DFT results

Within vdW-DF-cx, orthorhombic BaMnPbBi [Imm2, orthorhombic] is found to have a magnetization M of 0.0 μ_B/atom. Within DFT (PBE), TiFeAs [P-62m] is found to have a magnetization M of 0.4 μ_B/atom. hexagonal Sc$_2$Mn$_2$N$_3$Cl$_3$ [P$\bar{6}$m2, hexagonal] was studied in PBE+U, where its magnetization M equals 0.7 μ_B/atom. Within DFT (PBE), tetragonal TiNbO$_4$ [I$\bar{4}$m2, tetragonal] is found to have a magnetization M of 0.1 μ_B/atom. A 2D form of VNbS$_4$ (+2% uniaxial strain along a shortest lattice vector) was studied in HSEsol, where its magnetization M equals 0.3 μ_B/atom. Within SCAN, monoclinic TaVS$_5$ [Pm, monoclinic] (at 1 GPa) is found to have a magnetization M of 0.0 μ_B/atom. Within DFT (LDA), orthorhombic Ca$_2$TiRuO$_6$ [Pmm2, orthorhombic] (remark: doubtful) is found to have a magnetization M of 0.0 μ_B/atom. CuCoPtNi [Pmmm] (+1.5% biaxial strain in the (100) plane, other dimensions held) was studied in DFT (LDA), where its magnetization M equals 0.7 μ_B/atom. Within DFT (PBE), trigonal Mn$_3$Ni$_6$InGa$_2$ [P$\bar{3}$m1, trigonal] (-1.2% biaxial strain in the (0001) plane) is found to have a magnetization M of 1.0 μ_B/atom. Within PBEsol+D3(BJ)-ATM, tetragonal Sr$_2$RuNbO$_6$ [I4/m, tetragonal] is found to have a magnetization M of 0.1 μ_B/atom. Within DFT (LDA), monoclinic FeNbSe$_4$ [P2/m, monoclinic] is found to have a magnetization M of 0.1 μ_B/atom. Within DFT (PBE), NdS [Fm-3m] (-2.4% uniaxial strain along [001]) is found to have a magnetization M of 1.8 μ_B/atom.